Calculated properties

Compound & Symmetry & System & Method & Remark & log₁₀ solubility of Cl (Cl/host atomic ratio) at 100 °C & log₁₀ solubility of Cl (Cl/host atomic ratio) at 400 °C & log₁₀ solubility of Cl (Cl/host atomic ratio) at 800 °C \\
\hline
rhodium metal & Fm$\bar{3}$m, No. 225 & one chlorine atom captured by a single vacancy, equilibrium vacancies, 1 bar Cl$_2$, compound formation excluded & RPBE on rescaled r²SCAN geometries & not checked against measurements & -44.4 & -25.9 & -17.3 \\
Ta & Im-3m & interstitial Cl, under 1 bar each of HCl and H2, if no compound forms & r²SCAN+rVV10 on rescaled r²SCAN geometries & not checked against measurements & -35.6 & -21.9 & -15.5 \\
platinum & Fm$\bar{3}$m, No. 225 & interstitial chlorine (Cl$_\text{i}$), p(HCl) = p(H$_2$) = 1 bar, assuming no compound formation & RPBE on rescaled r²SCAN geometries & not checked against measurements; run without spin, though r2SCAN would give the crystal moments; the small cell strains the interstitial, raising its energy & -89.7 & -52.1 & -34.5 \\
rhodium aluminide & Pm$\bar{3}$m, No. 221 & interstitial chlorine (Cl$_\text{i}$), in equilibrium with Cl$_2$ at 1 bar, compound phases excluded & PBEsol on rescaled r²SCAN geometries & not checked against measurements; the small cell strains the interstitial, raising its energy & -95.0 & -54.5 & -35.7 \\
TaN & P-62m & interstitial Cl, Cl takes a site of N and pushes that atom out, under 1 bar each of HCl and H2, if no compound forms & r²SCAN+rVV10 on rescaled r²SCAN geometries & not checked against measurements; the small cell strains the interstitial, raising its energy & -106.3 & -61.3 & -40.3 \\